InAlP2 (P-4m2) with 1.56% S substitution for P (3.4×10²⁰ cm⁻³), ordered-alloy model without spin-orbit coupling, periodic arrangement of neutral dopant atoms, undoped bulk r2SCAN cell dimensions
functional: r²SCAN
remark: the same calculation in HSE06 missed its lab check; the sampled k-points may miss some valleys
Fermi level position above the VBM: 2.078 eV
electron optical mass: 0.438 m0
unscreened plasma energy ħω_p: 1.03 eV